At the DFT-r2SCAN level, Ag2InS3 (space group Cc) shows a principal component of the electric field gradient at the indium site of -3.42 ×10²¹ V/m², a η of the EFG at In of 0.89, an In quadrupolar coupling constant C_Q (absolute value) of 63.9 MHz and a frequency of the uppermost In NQR line of 9.93 MHz.